First-principles data

| compound | symmetry | case | method | remark | energy relative to the Cmc21 structure [meV/atom] |
|---|---|---|---|---|---|
| alpha-SnO | P4/nmm | - | rev-vdW-DF2 | - | -118.5 |
| BiPd | P6$_3$/mmc | - | WC | doubtful: it includes the strain energy of another functional's geometry | -6.43 |
| NiAs | P6$_3$/mmc | started as wurtzite | r2SCAN | doubtful: it includes the strain energy of another functional's geometry | 270.6 |
| Al2O3 | R-3 | - | MACE-MPA-0+D3(BJ) (machine-learned potential) | - | -52.73 |
| VTaO$_4$ | Cmmm | - | BLYP | doubtful: it includes the strain energy of another functional's geometry | -130.0 |